Compound; Symmetry; Case; Functional; Density of states within about 0.4 eV of the Fermi level [states/eV per atom]
delta-Cr; -; -; mBEEF; 0.689
orthorhombic CuIr; Fddd; -; r2SCAN+SOC; 0.833
tetragonal Zn2Cu2Ca; I4/mmm; neutral Cu vacancy (6-fold site), calculated in a cell of 30 atoms; vdW-DF-cx; 0.453
monoclinic ordered SnS1.75Te0.25; Pm; neutral S-on-Sn antisite defect (site 1 of 4), calculated in a cell of 24 atoms; HSE06+D3(BJ); 0.045
hexagonal WC; -; Nb replacing W, substituted fraction x = 1/18; GGA-PBEsol; 0.208
AgAl; P-3; -; r2SCAN meta-GGA; 0.199
tetragonal Sn4Ag3AuBa2; P-4m2; Pd replacing Au, substituted fraction x = 1/4; rMS-RPBEl; 0.476
rhombohedral Cr3WHf2; R-3m; -; mBEEF; 0.681
rhombohedral AuPd8Ca3; R3m; -; r2SCAN meta-GGA; 0.522
orthorhombic Cu2GeS3; Imm2; -; HSE06 hybrid DFT; 0.011
cubic InNi3N; Pm-3m; -; GGA-PBEsol; 0.453
cubic CoRuTaMg; F-43m; Rh replacing Co, substituted fraction x = 1/8; MS0; 0.249
BiSb2GaTe6; Cm; neutral Sb vacancy (site 2 of 2), 30-atom cell; r2SCAN+rVV10; 0.410
Ga3Al2N4P; Cm; Ge substituting for Ga (next to 4 N), 1 in 9; r2SCAN meta-GGA; 0.115
rhombohedral TaTiC; R3m; Sc replacing Ta (site 1 of 2), substituted fraction x = 1/8; HSE06 hybrid DFT; 0.418
Ca2Pd4PAs3; P-4m2; -; HSE06 hybrid DFT; 0.374